a free-standing (011) film of 8 cation layers cut from antipolar orthorhombic (Pbca) HfO2, indexed on a 10.0 × 5.2 × 5.0 Å cell, with 3 H2O taken up on each face per 72 Å² cell by r²SCAN+rVV10 (remark: not checked against measurements) -> surface stress along the cell's 7.25 Å edge (positive if tensile) 2.26 N/m, surface stress perpendicular to the cell's 7.25 Å edge (positive if tensile) -0.72 N/m, magnitude of the shear surface stress along the cell's 7.25 Å edge 0.36 N/m